We ran r2SCAN+D3(BJ) on NiI₃ [R-3] and found that its cell length a is 6.689 Å, its c is 19.75 Å, its ρ is 5.719 g/cm³, its average nearest-neighbor distance is 2.652 Å and its mean interlayer spacing ⟨d⟩ is 6.585 Å.
We ran DFT (r2SCAN) on a silver-for-cadmium substitution (Ag_Cd) in CdPb₃S₂Te₂ [Pm] (site fraction 1/4) and found that its cell length a is 7.505 Å, its lattice parameter b is 4.334 Å, its c is 7.501 Å, its average of the 3 shortest interatomic distances from the doping site is 2.783 Å and its relative change in volume per atom is -1.401 %.
When a rhodium-for-silicon substitution (Rh_Si) in FeCo₂Si [Fm-3m] (site fraction 1/8) is calculated with DFT (PBEsol), the cell length a is 5.564 Å, the average of the 8 shortest interatomic distances from the doping site is 2.515 Å and the relative change in volume per atom is 0.760 %.
We ran DFT (r2SCAN) on tetragonal double perovskite WZnSr₂O₆ and found that its cell length a is 5.575 Å and its c is 8.031 Å.
We ran DFT (r2SCAN) on a rhodium-for-niobium substitution (Rh_Nb) in Nb₃Se₄ [P6₃/m] (dopant: Rh, 16.7%) and found that its cell length a is 10.12 Å, its c is 3.490 Å, its average of the 8 shortest interatomic distances from the doping site is 2.693 Å and its relative change in volume per atom is -0.850 %.
When V5Se4 [I4/m] is calculated with DFT (r2SCAN), the cell length a is 9.265 Å, the c is 3.340 Å, the ρ is 6.610 g/cm³, the average nearest-neighbor distance is 2.483 Å and the shortest interatomic distance is 2.464 Å.
We ran r2SCAN+D3(BJ) on Zr₃HfSe₆Te₂ [P3m1] and found that its cell length a is 3.824 Å and its c is 25.38 Å.
When a nitrogen-for-carbon substitution (N_C) in TlHf₂C [P6₃/mmc] (site fraction 1/8) is calculated with DFT (r2SCAN), the cell length a is 3.324 Å, the c is 14.68 Å, the average of the 6 shortest interatomic distances from the doping site is 2.258 Å and the relative change in volume per atom is -0.669 %.
We ran DFT (r2SCAN) on ZnLiRbSe₂ [I-4m2] and found that its cell length a is 4.148 Å and its c is 14.16 Å.
When a phosphorus-for-oxygen substitution (P_O) (6-fold site) in PdLa₂BaO₅ [P4/mbm] (site fraction 1/20) is calculated with hybrid DFT (HSE06), the cell length a is 6.933 Å, the c is 6.013 Å, the mean dopant–nearest-neighbour distance is 2.172 Å and the relative change in volume per atom is 3.397 %.
When a phosphorus-for-selenium substitution (P_Se) (site 3 of 4) in HgCd₂Se₂Te [Cm] (site fraction 1/12) is calculated with DFT (r2SCAN), the cell length a is 16.46 Å, the lattice parameter b is 4.416 Å, the c is 10.55 Å, the average of the 4 shortest interatomic distances from the doping site is 2.492 Å and the relative change in volume per atom is -0.841 %.
We ran r2SCAN+rVV10 on an iron-for-tin substitution (Fe_Sn) in SnNbS₂Se₂ [P-3m1] (site fraction 1/4) and found that its cell length a is 3.561 Å, its c is 11.83 Å and its relative change in volume per atom is -3.849 %.
We ran DFT (r2SCAN) on Ti2NbAl9 [Immm] and found that its cell length a is 3.821 Å, its lattice parameter b is 8.587 Å, its c is 11.47 Å, its ρ is 3.805 g/cm³, its average nearest-neighbor distance is 2.700 Å and its shortest interatomic distance is 2.692 Å.
We ran DFT (PBEsol) on a slab model of the (001) surface of AuTa₄ (approx. thickness: 11 Å, orientation: {110} (parent cubic basis)) and found that its cell length a is 3.420 Å, its lattice parameter b is 4.500 Å, its average nearest-neighbor distance is 2.775 Å and its vertical distance between the top and bottom atoms is 8.851 Å.
We ran DFT (r2SCAN) on a sodium-for-aluminum substitution (Na_Al) (site 2 of 2) in D022 Al₃Nb [I4/mmm] (dopant: Na, 3.7%) and found that its cell length a is 3.839 Å, its c is 8.682 Å, its average of the 12 shortest interatomic distances from the doping site is 2.869 Å and its relative change in volume per atom is 1.460 %.
When a hafnium-for-titanium substitution (Hf_Ti) in SnB₂TiO₆ [R-3] (site fraction 1/4) is calculated with hybrid DFT (HSE06), the cell length a is 4.916 Å, the c is 16.38 Å, the average of the 6 shortest interatomic distances from the doping site is 2.066 Å and the relative change in volume per atom is 2.179 %.